First-principles data

Crystal  Space group  System  Theory  Median phonon MFP for thermal transport [nm]  Median speed of heat-carrying phonons [km/s]  Median heat-carrier lifetime [ps]
Mn₂HfTe₄  C2/m, monoclinic  at a temperature of 600 K  r²SCAN+rVV10  5.7  1.7  3.5
HoAuSn  F4̄3m, cubic  at a temperature of 600 K  r²SCAN  23  1.9  12
MgBe₂N₂  P3̄m1, trigonal  at a temperature of 300 K  r²SCAN  39  6.9  5.0
MgCdGe2P4  I-4  at 600 K  r²SCAN  120  2.7  37
NiPtIrO₆  P3̄1c, trigonal  at a temperature of 600 K  r²SCAN+U  18  2.5  7.4
hexagonal GaTe  P63/mmc  at 300 K  r²SCAN+rVV10  120  1.8  53
ordered BeTe₀.₅Se₀.₅  I4̄2d, tetragonal  at a temperature of 300 K  r²SCAN  170  2.7  62
CaAl2Si2-type BaMg₂As₂  -  at a temperature of 600 K  r²SCAN+rVV10  20  2.4  7.4
BaIn₂(P₂O₇)₂  C2/c, monoclinic  at a temperature of 300 K  r²SCAN  7.1  2.3  2.9
CdAl4As4S  R3m  at 300 K  r²SCAN  92  2.5  36
half-Heusler YNiBi  F4̄3m, cubic  at a temperature of 300 K  r²SCAN  33  2.2  14
zinc blende InSb  -  at a temperature of 600 K  r²SCAN+rVV10  130  2.0  54